Ta₄CP₃ [Pm-3m] by PBE+rVV10L (remark: doubtful: it includes the strain energy of another functional's geometry) => mixing energy relative to TaC and TaP in the Fm-3m structure 237.0 meV/atom
rutile-type SiO₂, neutral interstitial oxygen (Oᵢ), 48 atoms/cell by DFT-PBEsol => largest displacement of a host atom 0.591 Å